Computed values

Sc5RhPd4 (space group P4/mmm) by r2SCAN meta-GGA => mean atomic volume 18 Å³/atom
SrAg2Au3 (space group P6/mmm) by r2SCAN meta-GGA => ρ × λ (worst axis) 16.2 ×10⁻¹⁶ Ω m²
Sc3NiIr2Al3 (space group P-62m) by r2SCAN meta-GGA => unscreened Drude plasma energy 4.13 eV, lowest bare plasma energy over all polarisations 2.72 eV, lowest volume plasmon energy Ep 15.71 eV, plasmonic quality factor −ε1/ε2 at 633 nm 0.15, solar absorptance αs (opaque) 38 %, daylight transmission at 10 nm thickness 22 %
C38H32F2N2Si2 (space group P-1) by HSE06 hybrid DFT => calculated Eg 2.9 eV
YTaFe4 (space group F-43m) by r2SCAN meta-GGA => calculated band-gap energy (incl. SOC) 0.00 eV
Y2NiRh (space group P4/mmm) by r2SCAN meta-GGA => imaginary dielectric function ε2 (interband only) at 0.5 eV 41, imaginary dielectric function ε2 (interband only) at 0.75 eV 34, imaginary dielectric function ε2 (interband only) at 1 eV 25, imaginary dielectric function ε2 (interband only) at 1.25 eV 20, imaginary dielectric function ε2 (interband only) at 1.5 eV 15, imaginary dielectric function ε2 (interband only) at 2 eV 8.8
Ba2HfVS6 (space group Fm-3m) by r2SCAN meta-GGA => N(EF) including spin-orbit coupling 0.58 per eV per atom
Gd3CoNi (space group C2/m) by r2SCAN meta-GGA => slope of ln(magnetic moment) vs. ln(volume) 0.32, bulk modulus under hydrostatic loading 48.8 GPa